Simulation summary

According to SG4, Mg2PtAuGa [C2/c] has a volume of 18 A^3/atom.
According to HSE06+D3(BJ), MgBiSbF12 [P1] (+3% biaxial strain in the (001) plane) has a volume of 14 A^3/atom.